formula; space group; case; method; remark; calculated electronic band gap [eV]
NaCaP; F-43m; (110) surface, 14.2 Å film; PBEsol; -; 1.36
S5TaTeZr2; Cm; -; HSE06+D3(BJ); -; 0.00
EuNiSi2; Cmcm; (001) surface, 8.0 Å film; HSE06; not the ground state; 0.00
NW(110) slab; Pm-3m; 3.9 Å thick film; rMS-RPBEl; -; 0.00
MoTa3W4(110) slab; P4/mmm; 4.5 Å thick film; r²SCAN; -; 0.00
CaP4Sr2(010) slab; Fdd2; 8.6 Å thick film; HSE06; -; 1.70
MgWRh2; P4/mmm; (110) surface, 6.1 Å film; HISS; -; 0.00
AgBO2; C2/c; -; rev-vdW-DF2; -; 1.69
Co2Mn(001) slab; Cmcm; 9.7 Å thick film; PBEsol; doubtful; 0.00
V8W; I4/mmm; -; HSE06; -; 0.00
Cu4LaSb3O4S2Se2; I4mm; -; TASK; -; 0.82
Ca2GeIn2Sr(010) slab; Cmcm; 17.5 Å thick film; HSE06; -; 0.00